RPBE on r²SCAN geometries predicts that vacancy-mediated migration of rhodium in titanium monosilicide (Pnma) (Ti-site substitution plus Ti vacancy, b < c < a cell convention) (remark: not checked against measurements; activation energies built on it missed their lab check) has a migration energy along [010] of 3.06 eV, an upper bound on the 3D migration barrier of 3.45 eV and a peak energy of the highest impurity–vacancy exchange step, measured from the most strongly bound impurity–vacancy pair of 1.78 eV. PBE0-D3(BJ)//ωB97X-D3(BJ) gives GaH$_{2}$(N(SiMe3)2) + e⁻ → GaH$_{2}$ + [N(SiMe3)2]⁺ (rearranged) + 2 e⁻, gas phase (hmds: bis(trimethylsilyl)amido) (remark: not checked against measurements) a minimum energy thermochemically required for the reaction at 0 K of 9.59 eV. DFT-PBEsol gives the band of the Si-O stretch of OH bonded to Si (mixed with the motion of the slab's own bonds; the higher in wavenumber of 2 such; 2 modes per cell) at the reacting site after the step O-H* + SiMe2(NMe2)2 → O-SiMe(NMe2)2* + CH4 on (101)-oriented alpha-cristobalite SiO$_{2}$ with 4.9 Q3 Si-OH surface sites per nm² (supercell cross-section 1.6 nm²) (remark: such values missed their lab check in r2SCAN+rVV10; the product may have lower forms) an intensity-weighted band centre (harmonic) of 953 1/cm. r²SCAN+rVV10 + harmonic transition-state theory on rescaled rev-vdW-DF2 geometries and vibrations gives O diffusion into the Ru(10$\bar{1}$0) surface (O_ads → O_sub for the weakest-bound of 10 adatoms per cell (14.4 atoms nm⁻²), minimum-energy sites, subsurface site taken within the first 2.15 Å, coadsorbates staying on the surface) (remark: not checked against measurements; metastable, as a structure with a displaced host atom lies lower) a lg(k/s⁻¹) at 200 °C of 4.8, a lg(k/s⁻¹) at 300 °C of 6.3 and a lg(k/s⁻¹) at 400 °C of 7.3. DFT-r2SCAN predicts that Ga interstitial at the 30° Shockley partial dislocation in elemental silicon (Fd$\bar{3}$m) (Burgers vector 1/6⟨112⟩, line along ⟨110⟩, glide plane (111), core structure: glide set, with its core atoms paired along the line, one defect per 15.4 Å of line) has a shortest interatomic distance from Ga in the bulk crystal (charge state +1) of 2.48 Å and a Löwdin charge of Ga in the bulk, charge state +1 of -0.04 e. RPBE gives a •N≡Ga3 center near the Si$_{3}$N$_{4}$ interface with polar Al$_{0.25}$Ga$_{0.75}$N surfaces (0.9 Å into the Al0.25Ga0.75N from interface 2, the N face, (000-1), of Al0.25Ga0.75N against Si3N4, total charge 0, reaction: N• + H2 → N-H + H) (remark: one path at one site in one model; not checked against measurements) a reaction energy ΔE$_{r}$ with non-interacting reactants and non-interacting products of 0.31 eV. PBEsol on rescaled r²SCAN geometries gives the V_C–B complex in tungsten monocarbide (P$\bar{6}$m2) (remark: not checked against measurements) a base-10 logarithm of the number of vacancies per host atom needed to bind half of the boron atoms at 100 °C of -35.6, a base-10 logarithm of the number of vacancies per host atom needed to bind half of the boron atoms at 400 °C of -19.9 and a base-10 logarithm of the number of vacancies per host atom needed to bind half of the boron atoms at 800 °C of -12.6. r²SCAN with a full core hole predicts that an O atom (neighbours In at 2.07 Å (which has 6 O), In at 2.09 Å (6 O), In at 2.19 Å (6 O)) in amorphous In-Ga-O with In:Ga = 3:1 (defect-free, melt-quenched sample 8, broadened by 1 eV, energy scale aligned to the experimental peak of ZnO) (remark: such values missed their lab check; a learned potential made the glass) has an onset energy of the oxygen K-edge NEXAFS spectrum at the 0.25 Mb level of 530.88 eV, an E$_{centroid}$ (O K-edge XAS, 528–548 eV) of 538.39 eV, an O K-edge XANES peak energy (peak 1 of 4) of 532.5 eV, a photon energy of O K-edge absorption peak 2 of 4 of 538.3 eV, an oxygen K-edge NEXAFS peak position (3rd peak out of 4) of 544.6 eV and an O K-edge XANES peak energy (peak 4 of 4) of 546.6 eV. HSE06 ΔSCF on r²SCAN geometries gives an O atom (neighbours Ga at 1.85 Å (which has 4 O), Ga at 1.95 Å (4 O), Ga at 1.97 Å (4 O); 2.09 Å from the defect) at an O vacancy (charge +2; the missing O was bonded to 2 Ga and 1 Zn; nearest metals Ga at 1.9 Å, Zn at 2.3 Å, Ga at 2.6 Å, Zn at 3.2 Å and Zn at 3.2 Å) in amorphous In-Ga-Zn oxide (In:Ga:Zn = 1:2:1) (remark: not checked against measurements; a learned potential made the glass; without the cell's charged background, about 0.2 eV higher per unit of positive charge) a ΔE$_{B}$(O 1s) with respect to the pristine-film O average of 1.07 eV. RPBE + transition-state theory with a kT/h prefactor predicts that a near-interface O vacancy in a-SiO$_{2}$/β-Ga$_{2}$O$_{3}$($\bar{2}$01) (5.1 Å into the amorphous SiO2 from interface 1, total charge 0, reaction: Si-Si + H2O → Si-OH + H-Si) (remark: one path at one site in one model; an end point may not be fully relaxed; the path dips below its end; not checked against measurements) has a log10 k$_{r}$ (s⁻¹, ZPE-corrected, T = 125 °C) of -12.7 and a log10 k$_{r}$ (s⁻¹, ZPE-corrected, T = 400 °C) of -2.0. rev-vdW-DF2 gives the reaction 5 Ti(CH3)Cl3(g) + 18 SiH3N(CH3)2(g) → Ti5Si3(s) + 18 CH3NCH2(g) + 15 SiH3Cl(g) + 11 H2(g) + 5 CH4(g) (remark: this method missed its lab check, putting depositions too far uphill) a reaction energy (electronic) of 23.24 eV, a Gibbs reaction energy at 200 °C, all gases at 1 bar each of 4.35 eV, a Gibbs reaction energy at 300 °C, all gases at 1 bar each of 1.05 eV and a Gibbs reaction energy at 400 °C, all gases at 1 bar each of -2.28 eV. r²SCAN+rVV10 gives a rearranged form of bare monoclinic ZrO2(001), after adsorbing 11.2 HCl per nm² (1.07 nm² cell) (remark: a rebuilt layer, which a real surface needn't reach; from a provisional projection) an initial mean ICOHP of intact O–Zr backbonds, surface O later bonded to 1 added H of -5.81 eV and a back-bond strength as mean ICOHP after modification, intact O–Zr bonds of surface O bonded to 1 added H of -4.25 eV. PBEsol ΔSCF on r²SCAN+rVV10 geometries gives a Cl atom (in Cl3Nb; bonded to Nb) of reacted NbCl5 (split into Cl3Nb (on Co and Si) and 2 × Cl (on Si)) on uncovered (111) face of CoSi$_{2}$ with a terminal silicon–cobalt–silicon trilayer (surface coverage 0.91 nm⁻²) (remark: its lab check passed, but had no case like this; other products may be lower) a Cl 2p3/2 core-level binding energy relative to E$_{F}$ (calibrated against one experimental peak) of 197.77 eV. PBEsol on r²SCAN geometries gives Sb interstitial in a-Cu$_{50}$Ta$_{50}$ (initially placed in the largest voids and relaxed, averaged over sites) (remark: not checked against measurements; a learned potential made the glass) an insertion energy relative to bulk Sb of 0.59 eV and a saddle-point solution energy of the lowest-barrier hop vs. bulk Sb of 1.71 eV. ωB97M-V//r²SCAN+rVV10 predicts that EtOH adsorbed on fluorinated bixbyite Y2O3(111), with 9.3 F per nm² (coverage 0.52 per nm², intact) (remark: not checked against measurements; one of several forms of this termination) has an E$_{ad}$ (negative values indicate attraction to the surface) of -1.04 eV. rev-vdW-DF2 gives SiH3CH3 adsorbed on Si/Ti-terminated C54-TiSi2(131) (axes a < b < c) a change in zero-point energy upon adsorption of 0 eV, a net QTAIM charge on the adsorbate of -0.51 e, a ΔΦ upon adsorption (1 adsorbate per 1.11 nm²) of -0.01 eV and an upper end of the adsorbate's harmonic vibrational spectrum of 3021 1/cm. DFT-HSE06 predicts that N on O's site next to interstitial Cu in monoclinic HfO2 (P21/c) (charge -1, spin 1/2, on the O site with 4 Hf at a mean 2.20 Å, about C1 symmetry, nucleus: O with 1 Cu at 1.97 Å and 3 Hf at 2.10 to 2.20 Å, 1.97 Å from the atom with the most spin) (remark: this charge is never the stable one) has a smallest-magnitude principal value of the ¹⁷O hyperfine tensor of -12.6 MHz, an intermediate-magnitude principal value of the ¹⁷O hyperfine tensor of -12.9 MHz, a ¹⁷O A-tensor eigenvalue of largest magnitude of -44.0 MHz and a core contribution to the ¹⁷O Fermi contact term of 8.35 MHz. PBEsol ΔSCF on r²SCAN+rVV10 geometries gives an N atom (bonded to 2 C and Si, and to Ti of the surface) of intact adsorbed SiMe2(NMe2)2 on OH-terminated anatase TiO$_{2}$(001) (4.7 terminal OH nm⁻²) (surface coverage 0.78 nm⁻²) (remark: not checked against measurements; the real surface's full reconstruction is left out; at best metastable, as a reacted form is lower) a ΔBE(N 1s) relative to N bonded to 2 C and 1 Si in Me2Si(NMe2)2(g) of 0.30 eV. ωB97M-V//ωB97X-D3(BJ) predicts that the gas-phase dissociation Hf(NMe2)3(NSi2H6)⁺ (rearranged) → Hf(NMe2)2(NSi2H6)⁺ (rearranged) + NMe2 (remark: not checked against measurements) has a 0 K dissociation energy of 2.02 eV. DFT-r2SCAN predicts that a Zn atom (bonded to 4 O; 2.48 Å from the defect) at an O vacancy holding two H (charge +2; as one H on metal and a hydroxyl; the missing O was bonded to 3 In and 1 Zn; nearest metals In at 2.0 Å, Zn at 2.3 Å, In at 2.4 Å, In at 2.8 Å and Zn at 2.8 Å) in a-In–Ga–Zn–O with cation ratio In:Ga:Zn = 2:1:3 (remark: such values missed their lab check; a learned potential made the glass) has a QCC C_Q for Zn-67 of 17.5 MHz and an EFG asymmetry parameter η of 0.89. binary-encounter-Bethe (BEB) theory on G0W0 levels//ωB97X-D3(BJ) predicts that gaseous PtF2 (name: platinum difluoride) (remark: not checked against measurements) has a Maxwellian electron-impact ionization rate coefficient at T$_{e}$ = 2 eV of 8.7e-17 m³/s, a Maxwellian electron-impact ionization rate coefficient at T$_{e}$ = 3 eV of 9.3e-16 m³/s, a Maxwellian electron-impact ionization rate coefficient at T$_{e}$ = 5 eV of 7.4e-15 m³/s and a Maxwellian electron-impact ionization rate coefficient at T$_{e}$ = 10 eV of 4.5e-14 m³/s. DFT-HSE06 gives a Ge vacancy near the interface of SiO2 on Ge(001) (0.8 Å into the Ge from interface 1, at a site bonded to 2 Ge + 2 O) (remark: one site in one model; a metastable level; the defect moves or rebonds away from this site; a nearby site is lower; a lower state of another sort isn't counted; includes a wider rearrangement of the stack; not converged with the cell's size; this method missed its lab check; includes rebonding) an energy level above the valence band of germanium for a vertical change of charge state from -3 to -2 of 0.91 eV and a ΔQ (-2/-3) of 26.7 amu^½ Å. DFT-r2SCAN predicts that the V_Ru–F complex in RuTi (Pm$\bar{3}$m) (fluorine with 1 Ru and 4 Ti in its coordination shell) has a F Bader charge of -0.82 e and a QTAIM atomic basin volume of F of 9.3 Å^3. G0W0@ωB97X-D3(BJ)//ωB97X-D3(BJ) predicts that gaseous ReO2Cl2 (name: dichlorodioxorhenium) (remark: not checked against measurements) has a binding energy of the occupied level numbered 1 from the HOMO, degenerate sets counted once of 9.3 eV, a binding energy of the occupied level numbered 2 from the HOMO, degenerate sets counted once of 12.0 eV, a binding energy of the occupied level numbered 3 from the HOMO, degenerate sets counted once of 12.4 eV, a binding energy of the occupied level numbered 4 from the HOMO, degenerate sets counted once of 12.6 eV, a binding energy of the occupied level numbered 5 from the HOMO, degenerate sets counted once of 13.1 eV and a binding energy of the occupied level numbered 6 from the HOMO, degenerate sets counted once of 13.1 eV.